First-principles data

Compound, Symmetry, Functional, Remark, ΔEf [eV atom⁻¹]
Ga2PAs, "Pmn2_1, no. 31", PET-OMAD-S (machine-learned potential), -, -0.4
RuMoTaHf, "P4mm, no. 99", DFT (PBEsol), -, -0.4
Ag2ZnSnS4, I-42m, DFT (PBEsol), -, -0.4
CdTlF6, P-1, PET-MAD-S 1.6 (machine-learned potential), doubtful: it includes the strain energy of another functional's geometry, -1.8
Ta3C2S, P63/mmc, MS1, -, -0.6
AuPS2, "Pm, no. 6", vdW-DF2, -, -0.2
SnAu8Si, "P-42m, no. 111", hybrid DFT (HSE06), -, 0.0
GaNi4Zr, "F-43m, no. 216", BEEF-vdW, -, -0.4